With r2SCAN+rVV10, we obtain for SrNaP₃O₉ in P-1, #2 a heat of formation of -2.7 eV/atom.